At the r²SCAN level, Eu2Pd5AuH (Ima2, orthorhombic) shows a formation energy of -0.59 eV/atom.
According to HSE06, LiGaSeS (Pna21) has a calculated least direct gap of 3.70 eV, a density of 3.56 g/cm³ and an energy above competing phases of 0 meV/atom.
At the PBE level, Mg2Cu3Si (R-3m) shows a net magnetic moment of 0.00 μB/atom.
At the r2SCAN+U level, CaV2O4 (P21/c) shows a density of 4.61 g/cm³ and an energy above competing phases of -73 meV/atom.
At the r²SCAN level, V2PtC (P63/mmc, hexagonal) shows a shear modulus of 127 GPa and a Young's modulus of 327 GPa.
At the r²SCAN level, CaYF5 (P4/mmm, tetragonal) shows a formation energy of -4.25 eV/atom.
At the r2SCAN+rVV10 level, Zr2TiI6 (P-3m1, trigonal) shows a density of 5.86 g/cm³, an energy above competing phases of 29 meV/atom, a cohesive energy of 3.82 eV/atom and a states at Fermi level of 0.09 per eV per atom.
According to HSEsol, Cs2AgCl4 (Cmce, orthorhombic) has a volume of 32.4 Å³/atom.
According to r2SCAN+rVV10, LuTaOTe2 (R-3m, rhombohedral) has a volume of 21.4 Å³/atom.
According to r²SCAN, rubidium iron molybdate (P-3m1, trigonal) has a calculated band gap of 2.13 eV.
At the optB88-vdW level, BeIn2Te4 (I-4, tetragonal) shows a volume of 32.4 Å³/atom.
As measured, CaFe2O4 (Pnma) has a density of 4.68 g/cm³. According to r2SCAN+U, calcium ferrite (R-3, rhombohedral) has a density of 3.42 g/cm³ and an energy above competing phases of 58 meV/atom.
At the r2SCAN+U level, paraelectric hexagonal yttrium manganite shows a bulk modulus of 171 GPa.
At the PBE level, Be2(HSO4)2(SO4) (C2, monoclinic) shows a formation energy of -1.53 eV/atom.
According to r²SCAN, Mn8FeGe (P21, monoclinic) has a formation energy of 0.01 eV/atom.
According to PBE, MnInO3 (Pnma) has a volume of 11.1 Å³/atom.
According to HSEsol, CaCd2P2 (P-3m1, trigonal) has a net magnetic moment of 0.00 μB/atom.
According to r2SCAN+rVV10, Sr3Cu2Sc2O5S2 (I4/mmm, tetragonal) has a formation energy of -2.70 eV/atom.
At the PBE level, CrOF2 (P3112, trigonal) shows a net magnetic moment of 0.00 μB/atom.
At the r²SCAN level, FeNiSb4 (P2/m) shows a net magnetic moment of 0.00 μB/atom.
At the r²SCAN level, CrNiP2 (P63/mmc, hexagonal) shows a volume of 12.6 Å³/atom.
According to PBEsol, KCr3SiO8 (Cm, monoclinic) (remark: the magnetic order is undecided) has a largest atomic moment of 1.88 μB, a magnetisation of 0.61 T and a lead of parallel spins over the best other order of 0.0 meV per magnetic atom.
According to r²SCAN, CaNiO3 (P63/mmc, hexagonal) has a volume of 10.9 Å³/atom.
According to HSE06, SrBe3O4 (P-62c, hexagonal) has a calculated least direct gap of 5.75 eV.